O interstitial at the 48.9° asymmetric Σ51 (1 -4 0)/(-10 -2 7) grain boundary in bcc Mo, MLIP stability rank 115/121 (rank 1 most stable), solute coverage 0.81 atoms/nm² by r²SCAN → minimum O-Mo distance 2.02 Å, Bader charge of the O solute -1.26 e, Voronoi volume of the oxygen solute atom 10.5 Å³